DFT results

* (10-10) PdTl2F6 surface (space group P-3m1, no. 164), thickness t = 10.2 Å: HLE16 conduction band minimum below the vacuum level 6.8 eV
* MgCdZnTe3, thin (010)-oriented layer, around 9 Å in thickness, indices relative to the ordered structure's axes, outermost Te exchanged for Se: DFT-r2SCAN conduction band minimum below the vacuum level 3.8 eV
* In2AlGa3P6 (space group Cm, no. 8): PET-OMAD-S (machine-learned potential) G_Hill 34.01 GPa, E_Hill 87.32 GPa, highest zone-center phonon frequency of the computed cell 445.9 1/cm, mixing energy relative to InGa2P3 and InAl2P3 in the C2/m structure -1.755 meV/atom, ν_VRH 0.284, theoretical Vickers hardness (Hv, empirical model) 5.135 GPa
* CaLaBi6 (space group P4/mmm, no. 123): DFT (LDA) electronic DOS in a window of about ±0.4 eV centered on the Fermi energy 0.579 states/eV per atom
* AuCu2GaTe4 (space group I-42m, no. 121), cadmium incorporated on the gallium sublattice, site fraction 1/4: DFT-PBEsol electronic DOS in a window of about ±0.4 eV centered on the Fermi energy 0.537 states/eV per atom
* Ge6SnSe8 (space group R-3, no. 148): rVV10 C33 30.94 GPa, C44 4.84 GPa, ν_VRH 0.325
* Cu3S2Cl2 (space group I213, no. 199): MACE-MPA-0 (machine-learned potential) E_form -0.3 eV per atom
* Sc5FeZn4 (space group P4/mmm), (110) surface, 9.1 Å film: DFT-HSE06 (remark: doubtful) E_vac − EF 3.8 eV
* Pb2SnSe3 (space group P2/m, no. 10), iodine incorporated on the selenium sublattice (site 3 of 4), site fraction 1/12: DFT-PBEsol (remark: doubtful) energy of substitution 0.4 eV
* Fe2O3 (space group R-3c), Te substituting for Fe, 1 in 16: DFT-PBEsol (remark: doubtful: the cells may be in different spin or electronic states, so their differences needn't come from the stated change) energy of substitution 4.8 eV
* ordered Hf0.5Zr0.5N (space group P-6m2, no. 187): PET-MAD-S 1.6 (machine-learned potential) G_Hill 173.0 GPa, E_Hill 412.7 GPa, C11 463.7 GPa, C12 86.76 GPa, C13 99.99 GPa, C33 517.4 GPa
* Cr12Fe2Ru (space group I4/m, no. 87): PET-OMat-S (machine-learned potential) C44 100.8 GPa, highest zone-center phonon frequency of the computed cell 323.5 1/cm, mixing energy relative to Cr4Ru and Cr4Fe in the I4/m structure 1.914 meV/atom, ν_VRH 0.274, longitudinal sound speed in the polycrystalline material 6.539 km s⁻¹, polycrystalline transverse sound velocity 3.650 km s⁻¹
* scandium aluminate perovskite, cobalt incorporated on the scandium sublattice, site fraction 1/8: evGW@r2SCAN (remark: doubtful) computed widest DOS gap near the Fermi level EF 4.699 eV
* ordered Cd0.5Zn0.5S0.625Te0.375 (space group P3m1, no. 156), selenium incorporated on the sulfur sublattice (site 5 of 5), site fraction 1/15: DFT-HSE06 energy of substitution -0.1 eV
* SrAl2Te4 (space group Cccm, no. 66), antimony incorporated on the tellurium sublattice (site 2 of 2), site fraction 1/24: DD-r2SCANH (remark: doubtful) computed widest DOS gap near the Fermi level EF 1.193 eV
* Ta3WCu4Al4 (space group Cm): r2SCAN-L (remark: doubtful: it includes the strain energy of another functional's geometry) E_form -0.2 eV per atom
* K2NiF4 (space group I4/mmm), (001) surface, 6.5 Å film: r2SCAN+rVV10 (remark: not the ground state) net magnetization 0.3 μB/atom
* Ta2SnSe4 (space group Cm, no. 8), neutral tantalum-on-selenium antisite (3-fold site), 35 atoms/cell: DFT-r2SCAN mean radial displacement of the defect's first coordination shell (positive outward) -0.039 Å, greatest distance moved by any host atom 0.860 Å
* In2SbBi (space group I-42d, no. 122): DFT-PBEsol E_form 0.0 eV per atom
* ThOI2 (space group R3m, no. 160), 2D sheet, number of layers: 1: r2SCAN+D3(BJ)-ATM IP 6.1 eV
* (100) Sc3AuO6 surface (space group P-1, no. 2), thickness t = 9.6 Å: DFT-PBEsol γ_surf 1.4 J m-2
* (010) CaLa2Ni4Ga2 surface (space group C2/m, no. 12), thickness t = 8.3 Å: DFT-r2SCAN E_vac − EF 3.1 eV
* (001) PbTe2 surface (space group Pa-3, no. 205), thickness t = 11.4 Å: WC computed Eg 0.4 eV
* Sr2ScZrO6 (space group P21/c): GAM computed Eg 0.0 eV
* In2AlN3 (space group P3m1, no. 156), neutral vacant nitrogen site (site 2 of 6), 36 atoms per supercell, pure elements as reference: DFT-PBEsol (remark: doubtful) E_form 1.4 eV
* Ni2AuIn (space group P4/mmm, no. 123), neutral vacant nickel site, 32 atoms per supercell, pure elements as reference: DFT-r2SCAN E_form 0.3 eV
* (010) BaAuSbSe3 surface (space group P21/m, no. 11), thickness t = 6.1 Å: rev-vdW-DF2 computed Eg 1.0 eV
* InAlN2 (space group Pmm2), Sc substituting for In (site 1 of 2), 1 in 12: DFT-r2SCAN a 3.283 Å, b-axis lattice constant 10.16 Å, length of lattice vector c 4.580 Å, ⟨dNN⟩ (dopant site, 4-fold coordination) 2.078 Å, ΔV_atom/V_atom -0.411 %
* CdZnO2 (space group I-42d), neutral O interstitial, 32-atom cell: DFT-HSE06 computed widest DOS gap near the Fermi level EF 1.641 eV, computed HOMO-LUMO energy gap ΔEHL 1.641 eV
* RuPtAl2 (space group P4/mmm, no. 123), neutral aluminum-on-ruthenium antisite, 32 atoms/cell: MS-B86bl electronic DOS in a window of about ±0.4 eV centered on the Fermi energy 0.219 states/eV per atom
* RuIr2Si2 (space group P-3m1): optB88-vdW electronic DOS in a window of about ±0.4 eV centered on the Fermi energy 0.563 states/eV per atom
* (100) LaZnPO surface (space group P4/nmm, no. 129), thickness t = 12.0 Å: DFT-HSE06 γ_surf 0.9 J m-2